[hybrid DFT (HSE06)] AgBi3Br2O4 (space group Amm2), neutral Vac_O, 30-atom cell, from the pure elements (remark: doubtful: it includes the strain energy of another functional's geometry): formation enthalpy = 3.2 eV
[DFT-PBEsol] Ag2AuMg3 (space group P-3m1), neutral Ag_Au, 36-atom cell, from the pure elements: formation enthalpy = 0.8 eV
[SevenNet-l3i5 (machine-learned potential)] MgO8Zn7 (space group C2/m), neutral Vac_O (site 2 of 4), 48-atom cell, from the pure elements: formation enthalpy = 4.3 eV
[hybrid DFT (HSE06)] C4HfNbTa2 (space group Pmm2), neutral Vac_Hf, 32-atom cell, from the pure elements (remark: doubtful: it includes the strain energy of another functional's geometry): formation enthalpy = 6.1 eV
[r2SCAN+SOC] AsIn4Sb3 (space group Pm), neutral Vac_As, 32-atom cell, from the pure elements (remark: doubtful: it includes the strain energy of another functional's geometry): formation enthalpy = 2.7 eV
[PET-MAD-S 1.6 (machine-learned potential)] Ba2MgPd4Sb3 (space group P-4m2), neutral Sb-on-Pd antisite (site 1 of 3), 40-atom cell, from the pure elements: formation enthalpy = 1.6 eV
[DFT-PBEsol] Ag2F8RhSr (space group P2/m), neutral Vac_Ag, 36-atom cell, from the pure elements (remark: doubtful: the cell isn't fully relaxed): formation enthalpy = 0.7 eV
[DFT-PBEsol] As3InIr4La2 (space group P-4m2), neutral Vac_As (5-fold site), 30-atom cell, from the pure elements: formation enthalpy = 3.4 eV
[r2SCAN+SOC] Au4Ga3InSr2 (space group P-4m2), neutral Vac_Sr, 30-atom cell, from the pure elements (remark: doubtful: it includes the strain energy of another functional's geometry): formation enthalpy = 3.6 eV
[DFT-PBEsol] NiPt (space group C2/m), neutral Ni vacancy (next to 4 Ni and 8 Pt), 32-atom cell, Ni-rich (remark: doubtful: it relaxed to a cell whose proportions differ from the given one's by over 8%): formation enthalpy = 1.4 eV
[DFT-PBEsol] In2PSb (space group P-3m1), neutral In_P (site 2 of 2), 36-atom cell, from the pure elements (remark: doubtful): formation enthalpy = 0.5 eV
[DFT-PBEsol] CsRhSe2 (space group P-3m1), neutral Vac_Cs, 36-atom cell, from the pure elements: formation enthalpy = 1.3 eV
[SevenNet-0 (machine-learned potential)] Sc2CoSi2 (space group P4/mbm), neutral Sc vacancy, 30-atom cell, from the pure elements: formation enthalpy = 2.9 eV
[LAK] Ca3HfPd4 (space group P4/mmm), neutral C interstitial, 32-atom cell, from the pure elements (remark: doubtful: it includes the strain energy of another functional's geometry): formation enthalpy = 0.3 eV
[r2SCAN+SOC] AlAu3Pd4 (space group I4/mmm), neutral Vac_Au (next to 4 Al and 8 Pd), 32-atom cell, from the pure elements (remark: doubtful: it includes the strain energy of another functional's geometry): formation enthalpy = 1.1 eV
[DFT-PBEsol] Cd4Hg2S5Te (space group C222), neutral F_i, 24-atom cell, from the pure elements: formation enthalpy = -1.6 eV